PET-MAD-S 1.6 (machine-learned potential) predicts that Cd5S2SeTe2 [I4mm] has a bulk modulus of 48 GPa.
PET-OMat-S (machine-learned potential) predicts that CoPd2TiSi4 [Pm] has a lowest optical phonon at the zone centre (negative if imaginary) of 84.96 cm⁻¹.
DFT-PBEsol predicts that NbTa3O6 [P-1] (-1.2% uniaxial strain along [100]) has a volume of 13.4 Å³ per atom.
DFT-PBEsol predicts that TiNa2F6 [P-31m] (on the lattice of Na2ZrF6) has a mean distance to the nearest neighbour of 2.001 Å and a mean distance from the Ti site to its 6 nearest neighbours of 1.890 Å.